| Crystal | System | Method | Remark | E_sol per atom at the most stable site, Ar gas reference [eV] |
|---|---|---|---|---|
| an extra Ar atom in amorphous WSi2 | in one cell, at the most stable site, with nearby atoms W 2.51, Si 2.82, Si 2.87 Å away, without zero-point energy | PBEsol on rescaled r2SCAN geometries | not checked against measurements; a site's energy may be too low, if the glass itself settled; a cell of the glass isn't fully settled; a most stable site has a host atom moved to another place, and a lower one may have been missed; a learned potential made the glass | 5.15 |